First-principles data

rev-vdW-DF2 predicts that Nd3Ga3Ge2O10S3 in P-62c has a formation energy from the elements of -2.24 eV atom⁻¹.